Calculations on the reaction AcOH → OAc* + H* (by O-H scission; AcOH = acetic acid) on amorphous Al2O3 with 7.2 OH/nm² (in-plane cell area 1.11 nm²) with r2SCAN+rVV10 (remark: not checked against measurements; one patch of a glass that a learned potential made; the slab has a lower form) yield a reaction energy before product desorption, relative to the separated reactants, with the surface annealed of -1.46 eV.
Calculations on the V_{Si}–P_{Si} pair in 4H-carborundum (4H polytype, charge -2, spin 1/2, on the hexagonal site of Si and the quasi-cubic site of Si, about C1 symmetry) with DD-PBE0 on HSE06 geometries yield a net spin magnetization summed over all C sites of 0.95 electrons, a net spin magnetization summed over all P sites of 0.00 electrons and a net spin magnetization summed over all Si sites of 0.05 electrons.
Calculations on the Gd_Hf defect at the head-to-tail 90° (011) domain wall in Pca21 HfO2 (twin operation: (a,c,b) (b↔c), charge: -1, defect coordinates (nonpolar parent cell): (0, 0, 0), wall area/defect: 74 Å²) with PBEsol on r2SCAN+rVV10 geometries (remark: not checked against measurements; the periodic cell distorts the wall's potential step; uncorrected for its images' field, which can attract the wall) yield a magnitude of the defect energy difference between the two domains of 0.001 eV.
With rev-vdW-DF2, we obtain for upward diffusion of subsurface fluorine at the Ni/Si-terminated (111) facet of NiSi (axes b < a < c, the most weakly bound atom of an adsorbed layer of 10.4 F atoms/nm² (8 per cell), with the others left on the surface, from its most stable site up to 2.15 Å deep to that on the surface) (remark: not checked against measurements; metastable, as a structure with another adatom moved lies lower; only for the fall into a nearer minimum, so the whole way out may be far slower; the saddle leads to a state with another adatom moved) a kinetic prefactor (300 °C) of 6.3e+12 s⁻¹.